| Crystal | Space group | Theory | Remark | Highest Γ-point phonon frequency [cm^-1] |
|---|---|---|---|---|
| TlAlSSe | R3m | DFT (PBEsol) | without LO-TO splitting | 362 |
| Zn3In2 | R-3m | PET-OMat-S (machine-learned potential) | without LO-TO splitting | 188 |